First-principles data

When W2AmNaO8 (space group I-4) is calculated with HSE06, the calculated band gap is 3.52 eV. When ordered VI1.5Br0.5 (space group C2/m) is calculated with r2SCAN+U+rVV10, the V-site μ_spin magnitude (incl. SOC) is 2.60 Bohr magnetons. When Y6SbTe2Se3 (space group C2/m) is calculated with r2SCAN+rVV10, the optical dielectric constant (real part, 633 nm) is -1.2 and the imaginary permittivity ε″ at 633 nm is 5.1. When ZrCrBa2O6 (space group I4/mmm) is calculated with r2SCAN+U, the Néel temperature is 40 K, the magnetic transition temperature (MFA) is 54 K, the ΘCW is -57 K, the bandwidth of the spin-wave dispersion is 16 meV, the fastest spin-wave speed is 8.4 km s⁻¹ and the slowest spin-wave velocity vsw is 5.9 km s⁻¹. We ran r2SCAN+rVV10 on RaCmCl5 (space group C2/c) and found that its E_f is -2.80 eV/atom. We ran HSE06 on LaAgTeSe (space group P21/c) and found that its calculated band gap is 1.21 eV. We ran r2SCAN+rVV10 on CuLuEuTe3 (space group Cmcm) and found that its average electron effective mass is 0.60 mₑ. When TaTiInO6 (space group P-31c) is calculated with r2SCAN, the pressure derivative of the band gap is 15.0 meV/GPa, the calculated hydrostatic deformation potential of the gap (dE_g/dlnV) is -2.67 eV, the calculated volume deformation potential of the minimum direct band gap is -3.25 eV and the modulus of hydrostatic compression is 178 GPa.